DFT results

[r2SCAN meta-GGA] Cl1 S15 Zn16 in I-43m, (100) face: work function = 4.6 eV
[r2SCAN+rVV10] L21 Cu2ZrAl, (110) face: work function = 4.5 eV
[r2SCAN+rVV10] AlB2-type ZrB2, (11-20) face: work function = 4.1 eV; vs experiment: ZrB2 (P6/mmm): work function = 3.67 eV (extrapolated to 0 K; increases linearly with temperature, thermionic emission)
[r2SCAN meta-GGA] Lu2Ir2Al in Immm, (112) surface: work function = 3.8 eV
[DFT-LDA] Sc2Au in Pnma, (112) surface: work function = 3.8 eV
[r2SCAN+rVV10] In1 Li2 Rh1 in F-43m, (110) face: work function = 3.9 eV
[r2SCAN meta-GGA] Au2 Sc1 in I4/mmm, (112) face: work function = 3.5 eV
[r2SCAN meta-GGA] ScAu2Ga in Fm-3m, (110) surface: work function = 4.2 eV
[r2SCAN meta-GGA] ScAu2Al in Fm-3m, (110) surface: work function = 4.0 eV
[r2SCAN+rVV10] Li1 Sn3 in I4/mmm, (211) face: work function = 4.1 eV